Fe2Y3Ge3 in Cmcm, No. 63 was studied in r2SCAN, where its ρλ along the worst axis equals 142 ×10⁻¹⁶ Ω m².
Within r²SCAN+rVV10, Nb2HfTe4Se2 in P3m1, No. 156 is found to have a ρλ along the worst axis of 478 ×10⁻¹⁶ Ω m² and a transport spin polarisation of -11 %.